Computed values

r2SCAN+U and HSE06 run on Ba₃Mn₂ZrO₉ [P6₃/mmc] finished: frequency of the strongest IR mode = 519 1/cm, maximum IR mode intensity = 5804 km/mol, ΣI_IR = 18341 km/mol, max. polar LO freq. = 736 1/cm